Calculated properties

compound  symmetry  case  functional  remark  result
magnesium oxide  -  substitutional As impurity at the O site (As(O)), electrically neutral, paramagnetic with 1 unpaired e⁻  HSE06 hybrid DFT  -  distance from As to Mg (the 6 nearest Mg) 2.31 Å; stretching force constant between As and Mg (the 6 nearest Mg) 10.5 eV/Å²
wurtzite ZnO  P63mc  N on O's site next to a vacancy of Zn, charge 0, spin 1/2, about C1 symmetry, nucleus: Zn with 4 O at 1.94 to 2.06 Å, 2.89 Å from the atom with the most spin  HSE06 hybrid DFT  this charge is never the stable one  quadrupole coupling eQVzz/h of ⁶⁷Zn 20.8 MHz; field-gradient asymmetry η 0.52; net spin on the atom (in its Voronoi cell) 0.004 electrons; net p spin on the atom (in its PAW sphere) 0.001 electrons; net d spin on the atom (in its PAW sphere) 0.002 electrons
molybdenum  -  diffusion of Mo-site Zr via Mo vacancies, path: the lowest for long-range travel  r2SCAN meta-GGA  the same calculation in PBEsol missed its lab check  migration volume (positive if pressure raises the barrier) 0.1 Å³; slope of the migration barrier with tensile biaxial strain in the (110) plane (minimum over orientations) -46 meV/%; slope of the migration barrier with tensile biaxial strain in the (110) plane (maximum over orientations) 55 meV/%; slope of the migration barrier with tensile strain under uniaxial stress along [100] (minimum over orientations) -6 meV/%; slope of the migration barrier with tensile strain under uniaxial stress along [100] (maximum over orientations) 8 meV/%
non-crystalline In–Ga–Zn oxide with [In]:[Ga]:[Zn] = 2:2:1  -  H atom (of a hydroxyl; nearest O at 1.044 and 1.34 Å; its O has Zn at 1.93 Å (which has 4 O), In at 2.13 Å (6 O), In at 2.29 Å (5 O)) at interstitial H (charge -1; as a hydroxyl; nearest metals Zn at 2.3 Å, Ga at 2.4 Å, Ga at 2.4 Å, In at 2.8 Å and In at 2.9 Å)  LAK on r2SCAN geometries  such values missed their lab check, which had only other elements; a learned potential made the glass; it may ionize in a larger cell; metals trap two of the electrons, and in HSE06 such forms are almost never as stable as charge +1  quadrupole coupling C_Q of ²H 0.110 MHz; field-gradient asymmetry η 0.16
first transition state in the aqueous oxidation of the Si-Si bond of Si(OH)3-SiH3 (a cluster model of silicon) by H2O2  -  3 further explicit waters, etchant at 1 mol/L, multistep oxidation; at this point: Si-O forms and H transfer  ωB97M-V/SMD//B3LYP-D4  -  Si-Si Wiberg bond order (bond to the leaving group) 0.88; intrinsic atomic orbital charge on the central Si 1.51 e; intrinsic atomic orbital charge on the leaving Si 0.27 e; Si-O Wiberg bond order (forming bond) 0.36
Au2BaIn2  Pnma  r2SCAN-relaxed structure, b < a < c  HSE06 hybrid DFT  -  ballistic conductance per area (across the (001) plane) 0.292 ×10¹⁵ S/m²; ballistic conductance per area (across the (100) plane) 0.329 ×10¹⁵ S/m²; ballistic conductance per area (across the (010) plane) 0.478 ×10¹⁵ S/m²; ballistic conductance per area (across the (110) plane) 0.461 ×10¹⁵ S/m²; ballistic conductance per area (across the (101) plane) 0.329 ×10¹⁵ S/m²; ballistic conductance per area (across the (011) plane) 0.461 ×10¹⁵ S/m²
the reaction AlH(CH3)F* → AlHF* + CH3* on Al/Rh-terminated RhAl(110)  -  -  harmonic transition-state theory on r2SCAN+rVV10//rev-vdW-DF2  the same calculation in rev-vdW-DF2 missed its lab check on barriers; a bond is so stretched that an adsorbate may be little more than its pieces  log10 of the backward rate constant in s⁻¹ (300 °C, per site at unit coverages) 8.4
dissociation of adsorbed CH2NH2 into adsorbed CH2 and NH2 on the Si-terminated NiSi2(111) surface  -  -  optB88-vdW//rev-vdW-DF2  not checked against measurements  reaction energy (each species adsorbed separately) -0.29 eV
a-TiO2 with an OH site density of 4.1 sites/nm²  -  reaction C4H9S* + H* → BuSH at a full inhibitor layer of butanethiol (bound by BuSH + OH* → C4H9S* + H2O; 2.7 per nm²), 1.46 nm² supercell  rev-vdW-DF2//r2SCAN+rVV10  r2SCAN+rVV10 missed its lab check on layers' densities and losses; a higher saddle may lie on the way; one patch of a glass that a learned potential made; the reference surface relaxed to a lower form  activation barrier 0.78 eV
antipolar orthorhombic (Pbca) Hf0.5Zr0.5O2 with La on 6.25% of the cation sites and compensating vacancies on 1.56% of the O sites  -  clamped to the polar phase's (001) plane at -2% biaxial strain, in its own lowest orientation, one quasi-random Hf15Zr15La2O63 cell  r2SCAN+rVV10  not checked against measurements  calculated band gap (counting any defect levels) 4.10 eV
silicon  -  Au–N complex (Au(Si)–N(Si)), charge +1, spin 1/2, about C1 symmetry, nucleus: N with 3 Si at 1.85 to 1.86 Å, part of the defect, 4.39 Å from the atom with the most spin  r2SCAN on HSE06 geometries  -  quadrupole coupling eQVzz/h of ¹⁴N -2.94 MHz; net spin on the atom (in its Voronoi cell) 0.008 electrons
Σ11 (77-1)/(-5-57)[1-10] asymmetric tilt grain boundary in fcc Cu  -  -  LAK + Landauer transport  the same calculation in r2SCAN missed its lab check; a lower structure may exist; may depend on the cell's size  specific resistance 0.192 fΩ m²; mean electron reflection probability (incident from the (77-1) grain) 19.9 %; mean electron reflection probability (incident from the (-5-57) grain) 16.1 %; Landauer conductance per area 0.9358 ×10¹⁵ S/m²
the reaction IrH(PF3)2* → Ir(PF3)2* + H* on Al/Ir-terminated IrAl(110)  -  -  r2SCAN+rVV10//rev-vdW-DF2  the same calculation in rev-vdW-DF2 missed its lab check  activation barrier from the adsorbed reactant 0.03 eV
bare TiN(100)  -  ordered monolayer of the phosphonic acid C12H11O3P (R-PO(OH)2 → RPO3H* + ½ H2, R = biphenyl-4-yl), 4.48 molecules per nm², 2 per cell  rev-vdW-DF2  not checked against measurements  reaction energy per molecule (from the uncoated surface and the gas, negative if favourable) -3.57 eV; reaction energy per area (from the uncoated surface and the gas, negative if favourable) -16.0 eV/nm²; work function of the uncoated surface 3.19 eV
CH3N(CH)NH adsorbate on Pt(111)  -  -  RPBE//rev-vdW-DF2  the same calculation in rev-vdW-DF2 missed its lab check  formation energy (against CH4(g), NH3(g) and H2(g)) 4.55 eV
bulk crystalline HfO2  P21/c  etch reaction HfO2(s) + 4 CH3SH(g) → Hf(SCH3)4(g) + 2 H2O(g)  HSE06-D3(BJ)//r2SCAN+rVV10  only r2SCAN+rVV10 has a lab check's verdict  overall reaction energy per atom removed 3.50 eV